Simulation summary

Ni₃O(OH)₄ (#12)
functional: r2SCAN+U, with faces that a learned potential relaxed and DFT didn't
5 nm particle formation energy from slabs optimized with a machine learning potential rather than DFT: -1.084 eV per atom

IrPt (#166)
functional: r²SCAN
ΔE_f: 0.09 eV per atom

AgMoO₂(PO₄) (#14)
functional: r²SCAN
bulk modulus: 72 GPa

Sr₂BN₂F (#62)
functional: HSE
calculated smallest direct gap: 3.74 eV
calculated electronic band gap E_g with SOC included: 3.74 eV

Zr₂Nb₂C₃ (#12)
functional: r²SCAN
rigidity modulus: 141 GPa
elastic modulus (E): 344 GPa

IrPd₂Be₃ (#123)
functional: r²SCAN
net magnetic moment μ: 0.00 Bohr magnetons per atom

Lu(SeO₃)F (#2), spin-paired calculation
functional: r²SCAN
rigidity modulus: 29 GPa
elastic modulus (E): 70.4 GPa

SrCaTbBiO₆ (#2)
functional: r2SCAN+rVV10
interband spacing to the next-higher band at the electron band edge: 0.23 eV
minimum VB1–VB2 splitting over states near the VBM: 0.00 eV
effective hole mass m_h* along the direction of smallest mass: 1.93 m0
m_h* along the heaviest direction: 13.99 m0
magnitude of the exchange splitting of the valence band edge: 0.00 eV
splitting between the top two valence bands at the VBM: 0.07 eV

Mn₂AlCr₃Se₈ (#166)
functional: r2SCAN+rVV10
rigidity modulus: 30 GPa
elastic modulus (E): 80 GPa

BaCaHf₂O₆ (#107)
functional: r²SCAN
ΔE_f: -3.58 eV per atom

Na2ThCl6 (P42/mnm)
functional: HSE
calculated smallest direct gap: 6.26 eV
calculated electronic band gap E_g with SOC included: 6.25 eV
crystallographic density D_x: 3.01 g/cm3
decomposition energy ΔE_d (compound minus competing phases): -11 meV atom⁻¹

PbHgO₂(0001) (#166), against: Si
functional: band alignment (HSE06, as a correction to r2SCAN+rVV10)
remark: a learned potential puts a cut that couldn't be used 0.32 J/m² lower; the crystal distorts in a learned potential
HSE06 electron injection barrier from Si: 1.81 eV
HSE06 hole injection barrier from silicon: -0.92 eV
minimum band offset relative to silicon (HSE06): -0.92 eV